Calculated properties

TiW (Cmmm)
functional: r2SCAN
heat of formation: 0.01 eV per atom

Rb<sub>2</sub>Au<sub>5</sub>In<sub>3</sub> (C2/m)
functional: r2SCAN
rigidity modulus: 13 GPa
E-modulus: 34.9 GPa